Computed values

ThCu₂H₂ in P6/mmm, no. 191, neutral H vacancy (V_H), 30-atom cell / GGA-PBEsol / density of states within about 0.4 eV of the Fermi level 0.498 states/eV per atom
Si7Ge in P-43m / GFN1-xTB (tight binding) / transverse speed of sound in a polycrystal 4.223 km/s / elastic Debye temperature 497.2 K
AgNO₂ in Imm2, no. 44, sheet, 3 layers / r²SCAN+D3(BJ) / computed band gap 1.13 eV
NiBr2 in R-3m, sheet, 1 layer / MACE-MPA-0+D3(BJ) (machine-learned potential) / cleavage energy 0.25 J/m²